## Bi2HgBr4 [C2/m, No. 12]
r2SCAN+D4 results
density: 6.68 g/cm³

## AgF [P63/mmc]
r2SCAN+rVV10 results
density: 7.66 g/cm³
energy above competing phases: -23 meV/atom
cohesive energy: 3.20 eV/atom
experimental value: AgF (Fm-3m): density 7.076 g/cm³ (293 K), cohesive energy 571 kJ/mol, or 2.96 eV per atom (heats of formation)

## LiThSi [I4/mmm]
r2SCAN meta-GGA results
shear modulus: 38 GPa
Young's modulus: 88 GPa

## Tm3Lu3AuBi2 [P-62m, No. 189], compare: mixture
BEEF-vdW results
formation energy in BEEF-vdW: -0.494 eV per atom
spread of the formation energy over BEEF-vdW's ensemble: 0.158 eV per atom
spread of the energy above the mixture of its competing phases: 57 meV per atom
share of the ensemble in which it lies below the mixture of its competing phases: 35 %

## LuHfFe4 [F-43m]
r2SCAN meta-GGA results
calculated band gap: 0.00 eV

## Cs2MgI2Cl4 [P4/mmm, No. 123]
r2SCAN meta-GGA results
volume: 39.4 Å³ per atom

## MgZn2MnO4 [P3m1, No. 156]
r2SCAN+U+rVV10 results
magnetic moment: 0.00 μB per atom

## chromium arsenate [Cmcm, No. 63], double counting: following, kelvin: 600
PBEsol+DMFT at 600 K results
magnetic ions' share of the states at the poorer edge of the gap by DMFT, taken as 0 if there is no gap or a wide band sets it: 78 %
mean lasting moment of the Cr atoms by DMFT: 2.9 μB